{"compound": "scandium yttrium aluminum nitride ScYAl2N4", "space_group": "Pm", "method": "PW91", "atomic volume [Å3/atom]": 13.5}
{"compound": "ordered In0.5Ga0.5P0.5Sb0.5", "space_group": "P3m1", "method": "MACE-MPA-0+D3(BJ) (machine-learned potential)", "atomic volume [Å3/atom]": 27.2}